Calculated properties

When the etch step (*Ge)GeHCl2 → *GeH + GeCl2(g) (GeCl2 leaving) on Ge(111), with one H on each top Ge atom (1.25 nm² cell) is calculated with r²SCAN+rVV10 (remark: its k-points omit Γ, so the gap may be too wide), the vacuum-aligned HOMO level of the starting slab is -5.13 eV, the vacuum-referenced lowest unoccupied eigenvalue of the slab prior to the step is -3.64 eV and the E_HOMO − E_vac of the slab (after the step, any gaseous product desorbed) is -4.69 eV.
We ran r²SCAN+rVV10 on the reaction O-H* + Ge(OEt)4 → O-Ge(OEt)3* + EtOH (first ligand exchange) on hydroxylated α-cristobalite SiO2(101) (single silanols, 4.9 OH/nm²) (lateral cell size 1.63 nm²) and found that its vacuum-referenced highest occupied level of the unreacted slab is -8.31 eV, its lowest unoccupied eigenvalue of the slab prior to the step (E_vac = 0) is -1.60 eV and its outward dipole moment of the cell at the transition state relative to the unreacted surface is 0.44 e Å.
We ran r²SCAN+rVV10 on the etch step (*Si)(*SiH)2SiH + H2O(g) + H2O(g) → (*SiH)2SiH(OH) + *SiH + H2O(g) (H2O breaking the Si-Si back bond, with a second H2O as the proton's relay) on hydrogen-terminated silicon (110) with one Si-H bond per top-layer atom (1.25 nm² slab model) (remark: its k-points omit Γ, so the gap may be too wide) and found that its vacuum-aligned HOMO level of the starting slab is -5.31 eV, its vacuum-referenced lowest unoccupied eigenvalue of the slab prior to the step is -3.23 eV, its E_HOMO − E_vac of the slab (after the step, any gaseous product desorbed) is -5.11 eV and its E_LUMO − E_vac of the slab (after the step, any gaseous product desorbed) is -3.00 eV.